Calculated properties

compound, space group, system, theory, remark, result, measured
Al3As2InP2, "P1, #1", -, PBE, -, volume 23.4 Å³ per atom, -
galena (lead(II) sulfide), "Fm-3m, #225", "(110) surface plane, 4.2 Å film", SCAN, doubtful: it includes the strain energy of another functional's geometry, surface energy 0.26 J/m², -
Al5Cu2Ni3, "C2/m, #12", -, PBEsol, -, formation energy -0.47 eV per atom, -
LiHg3, P63/mmc, "Mg substituting for Li, under +1.2% of biaxial strain in the (0001) plane, 1 in 6", r2SCAN, -, density of states within about 0.4 eV of the Fermi level 0.268 states/eV per atom, -
Al2GaIn3S6, -, ultrathin sheet, SevenNet-l3i5 (machine-learned potential), doubtful: the cell and its end members may not have kept one structure, energy of mixing from InGaS2 and InAlS2 as such sheets -7.587 meV/atom, -
MgHg2, I4/mmm, -, PBE, -, lattice constant a 3.910 Å; lattice constant c 8.955 Å; density 10.32 g/cm³; mean distance to the nearest neighbour 2.985 Å; shortest distance between two atoms 2.985 Å, "a = 3.838, c = 8.799 Å (MoSi2 type)"
HfZrGe2O8, I-4, "neutral Ge vacancy (site 1 of 2), 24-atom cell", PBE, -, net spin moment of the cell 4 μB, -
PbSnTe2(110) surface, "P4/mmm, #123", 13.0 Å film, PBE, doubtful, surface energy 0.05 J/m², -
AsPRu2, "Pmn21, #31", -, PBEsol, -, lowest optical phonon at the zone centre (negative if imaginary) 90.24 cm⁻¹, -
Ag3H4LiPd2, "Amm2, #38", -, PBE, -, density of states within about 0.2 eV of the Fermi level 0.133 states/eV per atom, -
I4Mo2P4ReW, "Pm, #6", -, r2SCAN+D3(BJ), -, density of states within about 0.4 eV of the Fermi level 0.514 states/eV per atom, -
MoS2Se6W3, "P3m1, #156", "Sb atom occupying a Se lattice site (site 6 of 6), 5.56% Sb", PBE+D3(BJ), -, lattice constant a 3.257 Å; lattice constant c 25.22 Å; mean distance from the doped site to its 3 nearest neighbours 2.759 Å; change in volume per atom 0.624 %, -
Al3GaIn2P6, "P31m, #157", -, SevenNet-0 (machine-learned potential), -, bulk modulus 75 GPa, -
MoPt, -, "thin (001)-oriented layer, about 10 Å thick ({10-10} on the underlying hexagonal axes)", optB86b-vdW, -, work function 5.27 eV, -
AgInS2, R-3m, "(11-20) surface, 7.6 Å film", HSE06@PBE, -, ionization energy 7.19 eV, -
WSiGe, Pmmn, "(010) surface, 12.0 Å film", PBEsol, -, work function 4.52 eV, -